First-principles data

amorphous InGaZnO4 (cooled at 270 K/ps), O atom (bonded to 3 In, 1 Ga and 1 Zn; to 2 In, 1 Ga and 1 Zn without the defect; 3.11 Å from the defect) at an O vacancy holding two H (charge 0; as two H on metals; the missing O was bonded to 1 In, 1 Ga and 2 Zn; nearest metals Ga at 1.9 Å, Zn at 2.1 Å, Zn at 3.1 Å, In at 3.3 Å and In at 3.4 Å)
functional: r2SCAN meta-GGA
remark: not checked against measurements; a learned potential made the glass; includes a lasting rearrangement of the glass; with the core hole its sign may differ
initial-state ΔBE(O 1s) vs. the O mean in the defect-free film: 0.27 eV
O 1s binding energy shift in the initial-state approximation, relative to the same atom without the defect: 0.08 eV